First-principles data

| Compound | Space group | System | Functional | Remark | Result |
|---|---|---|---|---|---|
| anticotunnite Li2O | - | rhenium incorporated on the lithium sublattice (ReLi) (3-fold site), 12.5% Re | r²SCAN+SOC | doubtful: the moment doesn't fit the electron count, so bands are partly filled on this k-mesh | net magnetic moment of the simulation cell (spin only) 0.761 μB; highest spin moment of any atom 0.663 μB; largest orbital moment magnitude on any atom 0.103 μB |
| P2S7 | P-1 | antimony incorporated on the sulfur sublattice (SbS) (site 3 of 7), 1 in 28 | DFT-LDA | - | net magnetic moment of the simulation cell (spin only) 1 μB; highest spin moment of any atom 0.770 μB |
| Ra2YOsO6 | I4/mmm | neutral yttrium-on-osmium antisite (YOs), 40-atom cell | GAM | not the ground state | net magnetic moment of the simulation cell (spin only) 7.001 μB; highest spin moment of any atom 1.546 μB |
| NpAsTe | P4/nmm | antimony incorporated on the tellurium sublattice (SbTe), 12.5% Sb | HISS | - | net magnetic moment of the simulation cell (spin only) 28.36 μB; highest spin moment of any atom 3.696 μB |
| tetragonal SrTiO3 | I4/mcm | Re substituting for Sr, 1 in 8 | DFT (PBEsol) | doubtful: the moment doesn't fit the electron count, so bands are partly filled on this k-mesh | net magnetic moment of the simulation cell (spin only) 2.562 μB; highest spin moment of any atom 1.177 μB |
| Ga2Al3N5 | I-4m2 | Pb substituting for Al (site 1 of 2), 1 in 15 | r2SCAN meta-GGA | - | net magnetic moment of the simulation cell (spin only) 1 μB; highest spin moment of any atom 0.171 μB |
| Ba6SSe5 | C2/m | antimony incorporated on the selenium sublattice (SbSe) (site 2 of 3), 1 in 20 | r²SCAN+D3(BJ) | - | net magnetic moment of the simulation cell (spin only) 1 μB; highest spin moment of any atom 0.593 μB |
| Bi4Ta2O11 | P-1 | phosphorus incorporated on the oxygen sublattice (PO) (site 4 of 11), 1 in 22 | r2SCAN meta-GGA | - | net magnetic moment of the simulation cell (spin only) 1 μB; highest spin moment of any atom 0.466 μB |
| PdGeS2Se | C2/m | phosphorus incorporated on the sulfur sublattice (PS) (2-fold site), 1 in 12 | vdW-DF2 | - | net magnetic moment of the simulation cell (spin only) 0.999 μB; highest spin moment of any atom 0.332 μB |
| Fe2GaAl | Fm-3m | neutral aluminum-site vacancy (VAl), 32-atom cell | HLE17 | doubtful | net magnetic moment of the simulation cell (spin only) 33.44 μB |
| Fe2O3 | R-3c | phosphorus incorporated on the oxygen sublattice (PO), 1 in 24 | r2SCAN meta-GGA | doubtful: the cells may be in different spin or electronic states, so their differences needn't come from the stated change | net magnetic moment of the simulation cell (spin only) 57 μB |
| Hf2TiSiO8 | I-4m2 | scandium incorporated on the titanium sublattice (ScTi), 1 in 4 | AM05 | doubtful | net magnetic moment of the simulation cell (spin only) 0.002 μB; highest spin moment of any atom 0.000 μB |